Computed values

amorphous HfO2 with 6.7 F per nm², C atom (bonded to 3 H and Al; C-Al 1.97 Å) of intact adsorbed AlMe2Cl, coverage 0.84 per nm² by PBEsol ΔSCF on r2SCAN+rVV10 geometries (remark: its lab check passed, but had no case like this; one small patch, and a learned potential made the glass; the surface is metastable, as it has a lower form) → binding energy Eb of the carbon 1s level with respect to the vacuum level of the surface without adsorbates (calibrated to one measured line) 288.77 eV
V_O with added Cl near the a-La2O3/a-SiO2 interface, 1.8 Å deep in a-La2O3, measured from interface 1 by r²SCAN (remark: one site in one model; a lower electronic state wasn't relaxed; not checked against measurements) → detachment energy of chlorine as a free atom, with the charge state staying at 0 5.56 eV, binding energy Eb referenced to an isolated Cl atom, positive for a bound state, for the Fermi level at the conduction band minimum of amorphous La2O3 5.56 eV
Si on Zn's site with added H near the interface of amorphous Al2O3 on ZnO(11-20), 2.4 Å deep in ZnO, measured from interface 1 by HSE06 (remark: one site in one model; not checked against measurements) → passivation energy ΔE_pass w.r.t. molecular H2 at EF − E_VBM = Eg/2 in ZnO (< 0 if exothermic) -0.45 eV
a-In–Ga–Zn–O with cation ratio In:Ga:Zn = 1:4:1, Ga atom (bonded to 4 O; 2.54 Å from the defect) at an O vacancy holding two H (charge +2; as one H on metal and a hydroxyl; the missing O was bonded to 3 Ga; nearest metals Ga at 1.5 Å, Zn at 2.9 Å, Ga at 3.0 Å, Ga at 3.0 Å and Ga at 3.0 Å) by HSE06 on r2SCAN geometries (remark: such values missed their lab check; a learned potential made the glass; includes a lasting rearrangement of the glass) → ⁷¹Ga quadrupolar coupling constant C_Q 34.4 MHz
rutile titanium dioxide, substitutional fluorine impurity at the oxygen site, total magnetization (μB): 0 for q = +1, 1 for q = 0 by HISS (remark: depends on the cell's size; the host also self-traps holes; such values missed their lab check) → emission linewidth at 0 K for hole capture by the 0 charge state 0.60 eV
a-In–Ga–Zn–O with cation ratio In:Ga:Zn = 1:3:6, In atom (bonded to 6 O; 3.37 Å from the defect) at interstitial H (charge +1; as a hydroxyl; nearest metals Ga at 2.4 Å, Ga at 2.5 Å, Zn at 2.8 Å, In at 3.4 Å and Zn at 3.5 Å) by r²SCAN (remark: not checked against measurements; a learned potential made the glass; without the cell's charged background, about 0.2 eV higher per unit of positive charge; with the core hole its sign may differ) → initial-state indium 1s core-electron binding energy minus its mean value in the film without defects -0.18 eV, initial-state In 1s core-level binding energy shift relative to the same atom in the defect-free structure 0.10 eV
4H-SiC (P63mc), O on C's site next to Ti on Si's site, 4H polytype, charge -1, Cs symmetry by HSE06 at r2SCAN's lattice → average distance between the defect O atom and 2 neighboring Si atoms 1.686 Å
perovskite BaTiO3 with 6 Nd for Ba and 6 Al for Ti in 8 formula units, one quasi-random cell, stress-free, space group Ama2, pseudocubic axes a ≤ b ≤ c by PBEsol (remark: the same calculation in r2SCAN+rVV10 missed its lab check; its symmetry isn't settled; one mode may be slightly unstable) → frequency of the a-polarised soft phonon 168 1/cm, soft-mode wavenumber along b 164 1/cm, soft TO mode frequency for E ∥ c 164 1/cm, relative contribution of the soft mode to the lattice dielectric constant along a 0.34, soft-mode fraction of the ionic dielectric constant along b 0.19, proportion of the ionic dielectric response along c arising from the soft phonon 0.19
nitrided SiO2 film on a 4H-SiC(11-20) substrate, C atom (bonded to 4 Si at 1.86 to 1.93 Å; 3.7 Å from the defect's centre; 3.8 Å into the 4H-SiC from the interface) at interstitial H (charge -1; 6.8 Å into the 4H-SiC from the interface) in a stack by PBEsol ΔSCF on HSE06 geometries (remark: atoms' shifts narrowly missed their lab check; one small model of the interface) → C 1s binding energy shift with respect to the average in the interior of defect-free 4H-SiC -0.56 eV, C 1s initial-state shift with respect to the average binding energy in the interior of the 4H-SiC without the defect -0.57 eV, total minus initial-state C 1s core-level shift, both referenced to the mean line inside defect-free 4H-SiC 0.01 eV
the gas-phase insertion VCl4 + SiF2 → V(SiClF2)Cl3 by ωB97X-D3(BJ) → first reactant's reacting V–Cl bond length 2.12 Å, Mayer bond order of the first reactant's reacting vanadium–chlorine bond 1.20, Hirshfeld partial charge on the V atom of the first reactant 0.34 e
indium ad-atom on a free-standing GaS sheet one layer thick by dielectric-dependent range-separated hybrid r2SCAN (remark: such values missed their lab check) → (+/0) CTL above the VBM 3.11 eV, donor ionization energy (+/0) 1.18 eV, (+1/0) transition level referenced to vacuum -4.23 eV, acceptor ionization energy (0/-) 3.19 eV, (0/-) CTL below the CBM 1.10 eV, (0/-1) transition level referenced to vacuum -4.14 eV
ZrSi2 (zirconium disilicide) (#63), germanium diffusion by exchange with a vacancy, Si-site substitution with a V_Si partner, c < a < b setting by r²SCAN → QTAIM (Bader) net atomic charge of Ge at the saddle point -0.61 e, μ(Ge) at the transition state 0 Bohr magnetons, V_rel (saddle point) 0.5 Å³, d_min(Ge-Si) at the TS 2.63 Å, d_min(Ge-Zr) at the TS 2.82 Å